zincblende AlSb
functional: PBEsol
Al–Sb interatomic distance (4 closest Sb neighbours): 2.67 angstrom
Al–Sb bond-stretching stiffness for each of the 4 Sb atoms closest to Al: 5.0 eV/Å²